- monoclinic Cd(O2)Cl2 (space group C2/m, #12): HSE06 magnitude of the largest O magnetic moment within atomic spheres 0.56 μB
- tetragonal Ba2La2Cu2Ti2O11 (space group P4/mmm, #123): HSE06 magnitude of the largest Cu magnetic moment within atomic spheres 0.68 μB
- tetragonal Fr4Mn3F10 (space group I4/mmm, #139): HSE06 magnitude of the largest Mn magnetic moment within atomic spheres 4.33 μB
- monoclinic BiMn3(BO3)4 (space group C2, #5): HSE06 magnitude of the largest Mn magnetic moment within atomic spheres 3.34 μB